Computed values

When an In atom (bonded to 6 O at 2.10 to 2.61 Å) in low-density a-InGaZnO$_{4}$ (ρ = 5.53 g/cm³) (pristine structure from quench run 5) is calculated with r2SCAN with semicore states (remark: such values missed their lab check, which had only other elements; a learned potential made the glass; the sign means little, as η is near 1), the ¹¹⁵In NMR quadrupolar coupling parameter C_Q is 156 MHz.